Calculated properties

With PET-OMat-S (machine-learned potential), we obtain for SnGe2Si5 in No. 38 an E_f of 0.1 eV atom⁻¹. With GGA-PBE, we obtain for SnSi in I-4m2 an E_f of 0.4 eV atom⁻¹. Calculations on TiSe in P63/mmc with rev-vdW-DF2 (remark: doubtful: it includes the strain energy of another functional's geometry) yield an E_f of -1.2 eV atom⁻¹. Experimentally, TiSe (phase not stated) has a formation enthalpy of -222 kJ/mol, or -1.15 eV/atom (298.15 K, provisional value, uncertainty 42 kJ/mol, phase homogeneity range uncertain, calorimetry). With MACE-MPA-0 (machine-learned potential), we obtain for Cu2MnGeS4 in No. 31 an E_f of -0.4 eV atom⁻¹. With GGA-PBE, we obtain for TiO2 in No. 154 an E_f of -3.0 eV atom⁻¹. Measurements on TiO2 (rutile, P42/mnm) find a formation enthalpy of -945 kJ/mol (298 K). Calculations on tetragonal WO3 in No. 130 with GGA-PBE (remark: doubtful: it includes the strain energy of another functional's geometry) yield an E_f of -2.2 eV atom⁻¹. Experiment gives WO3 (P21/c) a formation enthalpy of -201.45 kcal/mol (298 K, yellow form). With DFT-LDA, we obtain for Ge3N4 in No. 220 an E_f of -0.4 eV atom⁻¹. Experimentally, Ge3N4 (phase not stated) has a formation enthalpy of -15.7 kcal/mol (298 K). With MACE-MPA-0 (machine-learned potential), we obtain for SiAl2 in No. 164 an E_f of 0.2 eV atom⁻¹.